compound; symmetry; system; functional; remark; result
MnFePtNi5; #25; -; DFT-r2SCAN; -; "electronic DOS in a window of about ±0.4 eV centered on the Fermi energy 0.510 states/eV per atom; DOS spin polarization near EF -36.77 %; max. atomic spin moment ms 3.673 Bohr magnetons"
B2 ScRu; #221; Sc-site Zr, 25% Zr doping; DFT-r2SCAN; -; "cell parameter a 3.208 angstrom; average of the 8 shortest interatomic distances from the doping site 2.778 angstrom; change in cell volume per atom 1.334 %"
SiGe; P3m1; (11-20) surface, 6.0 Å film, hydrogen-capped; DFT (LDA); doubtful: it includes the strain energy of another functional's geometry; γ (relative to bulk and molecular H2) 0.174 J/m^2
RuPtGeSi(001) surface; #4; 4.9 Å thick film; DFT-PBE; -; "mean nearest-neighbour (NN) spacing 2.433 angstrom; slab thickness between the outermost nuclei 3.398 angstrom; shortest interatomic distance 2.366 angstrom"
WS2; -; S-site P in a sheet, 1 in every 24 substituted; DFT-PBE; doubtful; work function Φ 5.74 eV
HfScB4; #71; -; WC; doubtful: it includes the strain energy of another functional's geometry; formation energy per atom -0.99 eV per atom
B3 MgO(110) surface; -; 8.0 Å thick film; DFT (LDA); -; "mean nearest-neighbour (NN) spacing 1.909 angstrom; slab thickness between the outermost nuclei 6.306 angstrom; shortest interatomic distance 1.859 angstrom"
Ga2Al3P4As(010) surface; #8; 3.9 Å thick film; DFT-PBEsol; -; "mean nearest-neighbour (NN) spacing 2.304 angstrom; slab thickness between the outermost nuclei 2.821 angstrom; shortest interatomic distance 2.283 angstrom"
Sn2CdSeTe2; #156; Se-site Cl, 1 in every 4 substituted; DFT-PBE; doubtful: it includes the strain energy of another functional's geometry; substitution energy E_sub -0.49 eV
Li3TlTe2Se; #123; -; DFT-PBE; -; calculated bandgap 0.00 eV
NaBaP(10-10) surface; #189; 13.6 Å thick film; B3LYP; -; calculated lowest direct bandgap 1.454 eV
TiCrC2; R-3m; neutral Cr vacancy, 28-atom cell, from the pure elements; DFT-PBE; doubtful: it includes the strain energy of another functional's geometry; formation energy E_f 4.54 eV
Na3AlGeSe; Cc; neutral Se interstitial, 24-atom cell; MS2; -; "calculated widest gap in the density of states around EF 0.683 eV; calculated energy gap between occupied and unoccupied states 0.683 eV"
Ge2PBr; -; Li substituting for Ge (3-fold site) in a sheet, 12.5% Li; DFT-PBEsol; -; work function Φ 5.67 eV
CrMoN2; #194; neutral Cr monovacancy, pure-element reservoirs, 32-atom supercell; DFT-PBEsol; -; formation energy E_f 0.47 eV
ordered Ga0.6Al0.4Sb(100) surface; #44; 4.3 Å thick film; DFT-PBE; -; electron affinity χ 3.50 eV